Simulation summary

crystal; space group; case; method; remark; result
a-InZnO (In:Zn = 1:2); -; "Zn atom (bonded to 4 O; 3.51 Å from the defect) at interstitial H (charge -1; as H on metal; nearest metals Zn at 1.6 Å, Zn at 1.7 Å, In at 2.8 Å, Zn at 2.8 Å and Zn at 3.3 Å)"; HSE06 on r2SCAN geometries; "such values missed their lab check; a learned potential made the glass; usually not the lowest form at this charge"; quadrupole coupling C_Q of ⁶⁷Zn 17.7 MHz
*CH3CHCCHCCHCH → *CH3CCCHCCHCH + *H on the Co/Si-terminated CoSi2(110) facet; -; -; harmonic transition-state theory on RPBE//rev-vdW-DF2; -; "log10 of the forward rate constant in s⁻¹ (200 °C) -0.6; log10 of the forward rate constant in s⁻¹ (300 °C) 1.7; log10 of the forward rate constant in s⁻¹ (400 °C) 3.4; log10 of the backward rate constant in s⁻¹ (300 °C, per site at unit coverages) 6.9"
polar orthorhombic (Pca21) Hf0.5Zr0.5O2 with Mg on 6.25% of the cation sites and Ta on 12.5% of the cation sites; -; 0 GPa, Hf13Zr13Ta4Mg2O64 quasirandom supercell, single configuration; r2SCAN+rVV10; -; "effective coordination number of Mg 6.1; mean bond length of Mg 2.146 Å; effective coordination number of O 3.3; mean bond length of O 2.118 Å"
HfO2/GaN(0001) stack; -; "Ga atom (bonded to 3 N at 1.99 to 2.00 Å; 0.0 Å from the defect's centre; 0.7 Å into the GaN from the interface at the Ga face (0001) of GaN) at a Ga dangling bond (backed by three N) (charge 0; spin moment 1 μB; 0.7 Å into the GaN from the interface at the Ga face (0001) of GaN) in a stack"; HSE06; one small model of the interface; intrinsic-atomic-orbital (IAO) charge of Ga (ground state) 0.58 e
Rh(CH2CHCH2)(CO)2/RhAl(110) adsorption system (Al/Rh-terminated, 5.9 CH3/nm² preadsorbed); -; lateral cell area: 1.01 nm²; rev-vdW-DF2; -; "shortest bond from adsorbate Rh to surface Al 2.48 Å; shortest bond from adsorbate Rh to surface Rh 2.80 Å; shortest bond from adsorbate C to surface Rh 1.96 Å; longest Rh-C bond length within the adsorbate 2.23 Å; C-C bond length within the adsorbate 1.41 Å; C-O bond length within the adsorbate 1.19 Å"
Al(CH3CH(CH2)CH3)3 adsorbed on Al/Ni-terminated NiAl(110) precovered with 1.8 dmap per nm²; -; 1.64 nm² cell, dmap: 1-dimethylamino-2-propoxide; rev-vdW-DF2; this method missed its lab check on clean surfaces; adsorption energy (negative if bound) -0.68 eV
gas-phase dissociation Cu(acac)(thf) → Cu(thf) + acac; -; acac: acetylacetonato, thf: tetrahydrofuran; r2SCAN-D4//ωB97X-D3(BJ); not checked against measurements; bond dissociation energy at 0 K 4.02 eV
interstitial Sb solute atom in amorphous Si:H with c_H = 10 at.%; -; charge state -1, EF at midgap, averaged over the lowest-energy site of each cell; HSE06 on r2SCAN geometries; "not checked against measurements; a learned potential made the glass; the glass settled further in some cells"; solution energy (against a free Sb atom) -2.46 eV
4H-SiC; P63mc; Cl on C's site next to Ti on Si's site, 4H polytype, charge +3, on the C site with 4 Si at 1.89 Å and the Si site with 4 C at 1.88 to 1.89 Å, atom: C with 3 Si at 1.85 to 1.89 Å and 1 Ti at 1.96 Å, 2.0 Å from the defect; r2SCAN ΔSCF; such values missed their lab check; "core-level C 1s binding-energy shift (relative to the same site in the perfect crystal) 0.62 eV; core-level C 1s binding-energy shift (relative to the mean over C's sites in the perfect crystal) 0.59 eV; initial-state part of the C 1s shift (relative to the same site in the perfect crystal) 0.84 eV; final-state (screening) part of the C 1s shift (relative to the same site in the perfect crystal) -0.22 eV"
Sc/W co-doped tetragonal HfO2 (P42/nmc) with 12.5% Sc and 6.25% W on the cation sites; -; 0 GPa, Hf26Sc4W2O64 quasirandom supercell, single configuration; PBEsol; "not checked against measurements; the tetragonal cell is distorted, and is tetragonal only on average"; "shortest edge of the pseudocubic cell 5.042 Å; middle edge of the pseudocubic cell 5.068 Å; longest edge of the pseudocubic cell 5.156 Å"
Ge(100)-(2×1):F with one F per dimer atom; -; etch step (*Ge)2(*GeF)GeF + Cl2(g) → (*Ge)2GeClF + *GeClF (Cl2 breaking the Ge-Ge dimer bond), 1.28 nm² slab model; r2SCAN+rVV10; not checked against measurements; "adsorption energy before reaction (negative if bound) -0.27 eV; reaction energy (from the separated reactants to the product) -3.52 eV"
non-polar orthorhombic (Pbcn) HfO2 with N on 3.12% of the anion sites and compensating vacancies on 1.56% of the O sites; -; clamped to the polar phase's (111) plane at +2% biaxial strain, in its own lowest orientation, Hf32O61N2 cell; r2SCAN+rVV10; -; "mean Bader charge of Hf 2.72 e; mean Bader charge of O -1.37 e; mean Bader charge of N -1.73 e"
zircon-type ZrSiO4; -; oxygen-site vacancy next to a fluorine substitutional on oxygen, charge -2, spin 1/2, about Cs symmetry, nucleus: Zr with 7 O at 2.23 to 2.79 Å and 1 Si at 2.52 Å, with the most spin; r2SCAN on HSE06 geometries; "hardly checked against measurements for such a metal; much of the isotropic part may be the PAW potential's error; the isotropic part is numerically unsure by about 3 MHz; the orbital term is left out, and may be large; the isotropic part lacks core polarization; in a test radical the isotropic part was over 25% off the all-electron value"; isotropic ⁹¹Zr hyperfine coupling a 69.2 MHz
cubic HfN; Fm-3m, cubic; osmium substitutional on nitrogen; r²SCAN; not checked against measurements; solution energy (against bulk Os and N2) 8.38 eV
tungstenite (WS2); P63/mmc, hexagonal; tungsten-site vacancy, total magnetic moment 0 μB for q = 0 and 1 μB for q = -1; r²SCAN; such values missed their lab check; emission width at 0 K (electron capture at charge 0) 0.07 eV
FSG dielectric (SiOF) with [F] = 7 at.% (Si36F8O68); -; reaction Si-O + H2S → Si-SH + H-O of one molecule with one Si-O bond, product state, one 1.63 Å Si–O bond chosen for a low-energy product, attacked Si bonded to 4 O, leaving O bonded to 2 Si at 128° to the reacting bond; r2SCAN+rVV10; the glass is a bond-switching model; "Bader charge of the attacked Si 3.14 e; Bader charge of the leaving O -1.47 e; Bader charge of the molecule's S -0.64 e; Bader charge of the transferred H 0.67 e"